Computed values

rhombohedral MoS2, sheet, 3 layers thick; optB86b-vdW; electron effective mass: 0.76 m_e
ordered Hf0.5Zr0.5N in P-3m1, No. 164, Bi_Zr, 1 of 8 replaced; LAK; DOS near EF (about ±0.4 eV): 0.237 states/eV per atom
Li4CaPbTa4O14 in Cmmm, No. 65; HSE; calculated bandgap: 3.45 eV
ScBi2SbTe6 in Cm, No. 8, Bi_Te[0] (site 1 of 6), supercell of 30 atoms; PBE+D3(BJ); average outward breathing displacement of the defect's nearest neighbours: -0.079 Å; maximum displacement of a host atom from its unrelaxed position: 0.088 Å
Mg2PtAg in P4/mmm, No. 123, (110) slab, thickness t = 4.4 Å; GGA-PBE (remark: doubtful: it includes the strain energy of another functional's geometry); surface energy per unit area: 1.07 J/m²
CsRbSnBr6 in F-43m, No. 216, Rb_Cs[0], supercell of 36 atoms; GGA-PBEsol; calculated widest DOS gap near the Fermi level EF: 2.115 eV; calculated electronic gap between occupied and empty levels: 1.191 eV
CsCl-type TiZn, (110) slab, thickness t = 13.1 Å; r²SCAN (remark: doubtful: it includes the strain energy of another functional's geometry); surface energy per unit area: 2.07 J/m²
CoPI in Pca2_1, No. 29, sheet, 2 layers thick; rev-vdW-DF2; work function Φ: 5.10 eV
BaCa3Bi4S8F4, sheet; GGA-PBE (remark: doubtful: the cell and its end members may not have kept one structure); enthalpy of mixing from the two-dimensional end members CaBiS2F and BaBiS2F of the same structure type: 11.71 meV atom⁻¹
Al6As2PSb3 in Cm, No. 8, (010) slab, thickness t = 12.5 Å; GGA-PBE; calculated bandgap: 0.65 eV
ordered AlTe0.5Se0.5, S_Se in a sheet, 1 of 12 replaced; PBE+D3; calculated widest DOS gap near the Fermi level EF: 1.700 eV; calculated electronic gap between occupied and empty levels: 1.700 eV
Al2HfMoO8 in Cm, No. 8; GGA-PBEsol; calculated bandgap: 1.56 eV